Simulation summary

PET-OMat-S (machine-learned potential) run on RhPtNi2Ge2 (No. 99) finished: elastic constant C44 = 55.98 GPa, Poisson's ratio (Hill average) = 0.358, longitudinal speed of sound in a polycrystal = 4.822 km/s, transverse speed of sound in a polycrystal = 2.267 km/s, elastic Debye temperature = 318.3 K
SevenNet-l3i5 (machine-learned potential) run on Ni2AuIn (No. 123) finished: elastic constant C44 = 49.09 GPa, Poisson's ratio (Hill average) = 0.376, longitudinal speed of sound in a polycrystal = 3.962 km/s, transverse speed of sound in a polycrystal = 1.768 km/s, elastic Debye temperature = 240.3 K
SevenNet-0 (machine-learned potential) run on Ba3BeN2O (No. 123) finished: elastic constant C44 = 6.38 GPa, Poisson's ratio (Hill average) = 0.387
DFT-PBEsol run on CuGa3Sb2Te2 (No. 115) finished: elastic constant C44 = 36.44 GPa, Poisson's ratio (Hill average) = 0.278, longitudinal speed of sound in a polycrystal = 3.959 km/s, transverse speed of sound in a polycrystal = 2.196 km/s, elastic Debye temperature = 240.8 K